Q: What does TPSS give for PbSn (space group I-4m2, tetragonal)?
A: The electronic DOS in a window of about ±0.2 eV centered on the Fermi energy is 0.576 states/eV per atom and the average band velocity magnitude at E_F is 11.73 10⁵ m/s.

Task: estimate the GGA-PBEsol result for CaPbNb₂O₆ (space group Amm2, orthorhombic).
Answer: electronic DOS in a window of about ±0.2 eV centered on the Fermi energy 0.324 states/eV per atom and structural energy difference relative to the P4mm form -11.33 meV per atom

Task: estimate the GGA-PBE result for TiAl2 (space group Cmmm) (-3.6% biaxial strain in the (001) plane, other dimensions held).
Answer: electronic DOS in a window of about ±0.2 eV centered on the Fermi energy 0.404 states/eV per atom, strain energy per atom 36.90 meV per atom and half-trace of the in-plane stress tensor (compression negative) -11.22 GPa

Q: What does r2SCAN meta-GGA give for Hf₂Ti₂CN₃ (space group Cm, monoclinic) (+1.6% equibiaxial strain in (001), other strain components zero)?
A: The electronic DOS in a window of about ±0.2 eV centered on the Fermi energy is 0.365 states/eV per atom, the strain energy per atom is 10.66 meV per atom and the half-trace of the in-plane stress tensor (compression negative) is 9.768 GPa.

Task: estimate the PBE+SOC result for Ta₂AsP (space group Imm2, orthorhombic) (-1% (001) biaxial strain).
Answer: electronic DOS in a window of about ±0.2 eV centered on the Fermi energy 0.120 states/eV per atom

Task: estimate the GGA-PBEsol result for WMo (space group Cmmm).
Answer: electronic DOS in a window of about ±0.2 eV centered on the Fermi energy 0.543 states/eV per atom and average band velocity magnitude at E_F 7.722 10⁵ m/s

Task: estimate the MS2 result for HfZrCN (space group P2/m, monoclinic) (uniaxial strain ∥ [001]: -1.5%, transverse dimensions constant).
Answer: electronic DOS in a window of about ±0.2 eV centered on the Fermi energy 0.239 states/eV per atom

Task: estimate the DFT-LDA result for NbWTe₄ (space group Cm, monoclinic).
Answer: electronic DOS in a window of about ±0.2 eV centered on the Fermi energy 0.550 states/eV per atom

Task: estimate the WC result for Cr₃Ga (space group Pm-3n, cubic).
Answer: electronic DOS in a window of about ±0.2 eV centered on the Fermi energy 0.689 states/eV per atom

Q: What does DFT-LDA give for CoNi₂Sn₆ (space group Immm, orthorhombic)?
A: The electronic DOS in a window of about ±0.2 eV centered on the Fermi energy is 0.409 states/eV per atom.

Task: estimate the GGA-PBEsol result for Ta₂WMoP₄ (space group P3m1, trigonal).
Answer: electronic DOS in a window of about ±0.2 eV centered on the Fermi energy 0.420 states/eV per atom

Q: What does r2SCAN meta-GGA give for AuAgPb₂ (space group Fm-3m, cubic)?
A: The electronic DOS in a window of about ±0.2 eV centered on the Fermi energy is 0.400 states/eV per atom and the average band velocity magnitude at E_F is 8.743 10⁵ m/s.

Q: What does GGA-PBEsol give for NbVC (space group P4/nmm, tetragonal)?
A: The electronic DOS in a window of about ±0.2 eV centered on the Fermi energy is 0.444 states/eV per atom.

Q: What does GGA-PBE give for D022 titanium trialuminide?
A: The electronic DOS in a window of about ±0.2 eV centered on the Fermi energy is 0.432 states/eV per atom and the average band velocity magnitude at E_F is 4.639 10⁵ m/s.

Task: estimate the GGA-PBEsol result for TaTiC₂ (space group P4/mmm, tetragonal) (10 GPa).
Answer: electronic DOS in a window of about ±0.2 eV centered on the Fermi energy 0.285 states/eV per atom and average band velocity magnitude at E_F 7.135 10⁵ m/s

Q: What does DFT-LDA give for Ag₆InSn (space group Pmm2, orthorhombic) (+0.5% (100) biaxial strain)?
A: The electronic DOS in a window of about ±0.2 eV centered on the Fermi energy is 0.310 states/eV per atom, the strain energy per atom is 0.437 meV per atom and the half-trace of the in-plane stress tensor (compression negative) is 0.761 GPa.